DFT-HSE06 predicts that an oxygen divacancy (V_O–V_O) in hexagonal lanthanum(III) oxide (charge +1, spin 1/2, on the O site with 6 La at a mean 2.73 Å and the O site with 4 La at a mean 2.39 Å, about Cs symmetry, nucleus: La with 6 O at 2.33 to 2.74 Å, 6.94 Å from the atom with the most spin) (remark: hardly checked against measurements for such a metal; the orbital term is left out, and may be large; the isotropic part lacks core polarization) has an eigenvalue of the ¹³⁹La hyperfine interaction tensor with the smallest absolute value of 67.3 MHz, an intermediate-magnitude principal value of the ¹³⁹La hyperfine tensor of 67.7 MHz and a largest-magnitude principal value of the HFC tensor A(¹³⁹La) of 111 MHz.